Calculated properties

amorphous In51Zn29Al20 oxide | r2SCAN with HSE06's shift (remark: a learned potential made the glass) | refractive index at 633 nm 2.021
a-(Ta2O5)0.566(Al2O3)0.321(ZrO2)0.113 | r2SCAN (remark: a learned potential made the glass) | static dielectric constant 13.9